{"compound": "MgGeO3 ilmenite", "method": "derived from AFQMC on cohesion (with the RPA's size correction)", "cohesive energy gain due to electron correlation [eV per atom]": 1.96}
{"compound": "MoZn3O6", "space_group": "R3, no. 146", "method": "derived from AFQMC on cohesion (with the RPA's size correction)", "cohesive energy gain due to electron correlation [eV per atom]": 2.32}
{"compound": "GaAuSe2", "space_group": "C2, no. 5", "method": "derived from AFQMC on cohesion (with the RPA's size correction)", "cohesive energy gain due to electron correlation [eV per atom]": 1.62}
{"compound": "GaAs", "method": "derived from AFQMC on cohesion (with the RPA's size correction)", "cohesive energy gain due to electron correlation [eV per atom]": 1.65}
{"compound": "ZnMo2O7", "space_group": "P1", "method": "derived from AFQMC on cohesion (with the RPA's size correction)", "cohesive energy gain due to electron correlation [eV per atom]": 3.07}